[r²SCAN + spin-orbit coupling] alpha-stannous selenide (remark: The undoped crystal's own electrons and holes change the coefficient by 10 μV/K or more up to 10¹⁸ per cm³ at 900 K, and the second set's often at heavier doping and lower temperature too. Those values hang on the gap, and on giving electrons and holes the same relaxation time. r2SCAN usually makes a gap too narrow. HSE06 gives these bands a gap of 1.01 eV): undoped conductivity over relaxation time (600 K) = 0.0019 ×10¹⁸ per Ω m s, undoped conductivity over relaxation time (900 K) = 0.062 ×10¹⁸ per Ω m s
[HSE06 + spin-orbit coupling] hexagonal molybdenum sulfoselenide [P-6m2, No. 187]: undoped conductivity over relaxation time (a, 600 K) = 0.0013 ×10¹⁸ per Ω m s, undoped conductivity over relaxation time (a, 900 K) = 0.044 ×10¹⁸ per Ω m s, undoped conductivity over relaxation time (c, 600 K) = 0.00012 ×10¹⁸ per Ω m s, undoped conductivity over relaxation time (c, 900 K) = 0.0044 ×10¹⁸ per Ω m s
[r²SCAN + spin-orbit coupling] Rb2SnI6 [Fm-3m] (remark: The undoped crystal's own electrons and holes change the coefficient by 10 μV/K or more up to 10¹⁹ per cm³ at 300 K, up to 10²⁰ at 600 K and up to 10²⁰ at 900 K, and the second set's often at heavier doping and lower temperature too. Those values, of which some even have their sign reversed, hang on the gap, and on giving electrons and holes the same relaxation time. r2SCAN usually makes a gap too narrow. HSE06 gives these bands a gap of 0.56 eV): undoped conductivity over relaxation time (300 K) = 0.10 ×10¹⁸ per Ω m s, undoped conductivity over relaxation time (600 K) = 1.0 ×10¹⁸ per Ω m s, undoped conductivity over relaxation time (900 K) = 2.7 ×10¹⁸ per Ω m s
[HSE06 + spin-orbit coupling] CdIn4Sb4Se [R3m]: undoped conductivity over relaxation time (300 K) = 0.092 ×10¹⁸ per Ω m s, undoped conductivity over relaxation time (600 K) = 0.47 ×10¹⁸ per Ω m s, undoped conductivity over relaxation time (900 K) = 1.0 ×10¹⁸ per Ω m s
[HSE06 + spin-orbit coupling] Ba2TeSe5 [Cm]: undoped conductivity over relaxation time (600 K) = 0.00048 ×10¹⁸ per Ω m s, undoped conductivity over relaxation time (900 K) = 0.024 ×10¹⁸ per Ω m s
[r²SCAN + spin-orbit coupling] trigonal BaCa2Te3 [P-3m1, No. 164]: undoped conductivity over relaxation time (900 K) = 0.00058 ×10¹⁸ per Ω m s
[HSE06 + spin-orbit coupling] YSeS [Immm]: undoped conductivity over relaxation time (600 K) = 0.00016 ×10¹⁸ per Ω m s, undoped conductivity over relaxation time (900 K) = 0.016 ×10¹⁸ per Ω m s
[r²SCAN + spin-orbit coupling] rhombohedral ZnIn4P4S [R3m, No. 160] (remark: The undoped crystal's own electrons and holes change the coefficient by 10 μV/K or more up to 10¹⁸ per cm³ at 900 K, and the second set's often at heavier doping and lower temperature too. Those values hang on the gap, and on giving electrons and holes the same relaxation time. r2SCAN usually makes a gap too narrow. HSE06 gives these bands a gap of 1.36 eV): undoped conductivity over relaxation time (a, 600 K) = 0.00026 ×10¹⁸ per Ω m s, undoped conductivity over relaxation time (a, 900 K) = 0.011 ×10¹⁸ per Ω m s, undoped conductivity over relaxation time (c, 600 K) = 0.00022 ×10¹⁸ per Ω m s, undoped conductivity over relaxation time (c, 900 K) = 0.0091 ×10¹⁸ per Ω m s